First-principles data

## beta-Si3N4 (P63/m), H on N's site, 2c (on the threefold axis) N site, neutral, H relaxed off the site
GGA-PBEsol results
remark: its small supercell probably lowers the symmetry; rough, as an atom is too loosely held to be harmonic
stretching force constant between H and Si (the nearest Si among the neighbors of H and of its starting site): 18.2 eV/Å²
stretching force constant between H and Si (the 2nd nearest Si among the neighbors of H and of its starting site): 0.1 eV/Å²
stretching force constant between H and Si (the 3rd nearest Si among the neighbors of H and of its starting site): 0.7 eV/Å²
stretching force constant between H and N (the nearest N among the neighbors of H and of its starting site): 1.8 eV/Å²
stretching force constant between H and N (the 2nd to 3rd nearest N among the neighbors of H and of its starting site): 1.6 eV/Å²